According to r²SCAN ΔSCF, an O atom (neighbours Zn at 1.90 Å (which has 4 O), Zn at 1.93 Å (4 O), Zn at 1.97 Å (3 O), Zn at 1.98 Å (4 O); 2.95 Å from the defect) at interstitial H (charge -1; as H on metal; nearest metals Zn at 1.6 Å, Zn at 1.8 Å, Zn at 2.9 Å, In at 2.9 Å and In at 3.1 Å) in amorphous In-Zn oxide (In:Zn = 2:1) (remark: not checked against measurements; a learned potential made the glass; usually not the lowest form at this charge; without the cell's charged background, about 0.2 eV higher per unit of positive charge) has a core-level O 1s binding-energy shift (relative to its element's mean in the defect-free film) of 0.42 eV. At the PBEsol ΔSCF on r²SCAN+rVV10 geometries level, a surface O atom (bonded to 2 La, and to Zr of the adsorbate; 0.2 Å below the adsorbate-free surface's top heavy atom) beside the adsorbed product of the step O-H* + Zr(NEtMe)4 → O-Zr(NEtMe)3* + HNEtMe on (0001)-oriented hexagonal La2O3 with a hydroxylated surface carrying 10.0 OH sites per nm² (adsorbate coverage of 0.83 per nm²) (remark: its lab check passed, but had no case like this; one of several forms of this termination; the surface is metastable, as it has a lower form; the substrate's O line converged slowly; the product may have lower forms; a little less sure, as it converged slowly) shows a core-level O 1s binding-energy shift (relative to the substrate's own line) of 0.54 eV.